{"formula": "Pnma MoO3(100) on F-43m CdTe(110)", "xc": "r2SCAN+rVV10", "ideal work of separation (W_sep) [J/m^2]": 0.173, "shortest film–substrate distance [Å]": 2.99, "interface dipole [eV]": 0.870}
{"formula": "Ti₂AlN (0001) (P6₃/mmc)/AlP (111)A (F4̄3m) stack", "xc": "r2SCAN+rVV10 with HSE06 band edges", "remark": "this method failed a lab check: a barrier's change between two metals on one substrate", "n-type SBH [eV]": 0.605, "p-type SBH [eV]": 1.66}
{"formula": "single-layer HfSe₂ contacted by IrO₂ (110)", "xc": "r2SCAN+rVV10", "unrelaxed separation energy per unit area [J/m^2]": 0.407, "height of the monolayer above the substrate surface [Å]": 2.25, "work function Φ of the contact [eV]": 6.02, "vacuum level shift on adding the 2D layer [eV]": -0.412}
{"formula": "Bi (011̄2) (R3̄m) on a Ta₂Ni (110) (I4/mcm) substrate", "xc": "r2SCAN+rVV10", "ideal work of separation (W_sep) [J/m^2]": 2.84, "shortest film–substrate distance [Å]": 2.81, "contact potential difference V_CPD [eV]": -0.0585}